According to r2SCAN+rVV10, a cubic V(110)/tetragonal CuInSe2(101) junction, fit 2 has a shortest distance across of 2.41 Å and an interface dipole of 0.0693 eV.
At the r2SCAN+rVV10 level, a hexagonal AuSn(10-11)/cubic PbSe(100) junction shows a shortest distance across of 2.66 Å and an interface dipole of 0.584 eV.
According to r2SCAN+rVV10, a cubic Co2MnSi(110)/cubic Ge(110) junction has a shortest distance across of 2.30 Å and an interface dipole of 0.206 eV.
According to r2SCAN+rVV10, Pm-3m PdCu3(110) on Cm AlGa3N4(010) [wurtzite (11-20)] has a shortest distance across of 1.94 Å and an interface dipole of -0.193 eV.
According to r2SCAN+rVV10, a cubic Ag(111)/tetragonal Ga2Te5(121) junction, fit 2 has a shortest distance across of 2.53 Å and an interface dipole of -0.511 eV.
According to r2SCAN+rVV10, an orthorhombic ZrSi2(021)/cubic InP(110) junction, fit 2 has a shortest distance across of 2.21 Å and an interface dipole of 0.670 eV.
According to r2SCAN+rVV10, a cubic Cu(100)/orthorhombic CdP2(010) junction, fit 3 has a shortest distance across of 2.26 Å and an interface dipole of 0.872 eV.
According to r2SCAN+rVV10, a rhombohedral Y2C(0001)/rhombohedral Ga2O3(0001) junction, fit 2 has a shortest distance across of 2.48 Å and an interface dipole of 1.00 eV.
At the r2SCAN+rVV10 level, a cubic PrH2(110)/orthorhombic CaBr2(010) junction, fit 2 shows a shortest distance across of 2.27 Å and an interface dipole of -1.33 eV.
At the r2SCAN+rVV10 level, P63/mmc Zr(10-10) on P63mc GaN(10-10) shows a shortest distance across of 2.03 Å and an interface dipole of -0.711 eV.
According to r2SCAN+rVV10, a cubic YRh2(100)/orthorhombic Ba3GeO(010) junction has a shortest distance across of 2.23 Å and an interface dipole of 2.18 eV.
According to r2SCAN+rVV10, P-6m2 TaN(10-10) on C2/m Al2O3(100), fit 2 has a shortest distance across of 1.94 Å and an interface dipole of 0.745 eV.
At the r2SCAN+rVV10 level, a hexagonal AlTi4N3(0001)/rhombohedral CaSnF6(01-12) junction shows a shortest distance across of 2.11 Å and an interface dipole of 0.930 eV.
At the r2SCAN+rVV10 level, a cubic CoSi2(111)/rhombohedral Bi2GeTe4(0001) junction shows a shortest distance across of 2.68 Å and an interface dipole of 0.794 eV.
At the r2SCAN+rVV10 level, C2/m NbSb2(20-1) on I-42d SiO2(100) shows a shortest distance across of 1.96 Å.
According to r2SCAN+rVV10, a rhombohedral NiS(11-20)/rhombohedral MoS2(0001) junction has a shortest distance across of 2.33 Å.
At the r2SCAN+rVV10 level, a hexagonal Os(0001)/tetragonal Ca4Bi2O(001) junction shows a shortest distance across of 2.88 Å and an interface dipole of 2.61 eV.
According to r2SCAN+rVV10, a cubic Ac(111)/trigonal BaMg2P2(0001) junction has a shortest distance across of 3.18 Å and an interface dipole of 0.423 eV.
According to r2SCAN+rVV10, Pbcn Mo2C(010) on P-3m1 Cs2PtC2(11-20) has a shortest distance across of 2.35 Å and an interface dipole of 2.20 eV.
According to r2SCAN+rVV10, an orthorhombic MoP2(010)/orthorhombic AgCu2PS4(110) junction has a shortest distance across of 2.27 Å and an interface dipole of 0.0740 eV.
According to r2SCAN+rVV10, a rhombohedral PdCoO2(01-12)/cubic Mg3NF3(100) junction has a shortest distance across of 1.96 Å and an interface dipole of 1.50 eV.
At the r2SCAN+rVV10 level, R-3m PtCoO2(01-12) on P42/mnm GeO2(110) shows a shortest distance across of 2.00 Å and an interface dipole of -0.636 eV.
According to r2SCAN+rVV10, Fm-3m NbN(100) on P-421m BaS3(001) has a shortest distance across of 2.40 Å and an interface dipole of -1.63 eV.
According to r2SCAN+rVV10, an orthorhombic NiSi(001)/orthorhombic Pb3O4(100) junction has a shortest distance across of 1.61 Å and an interface dipole of -0.215 eV.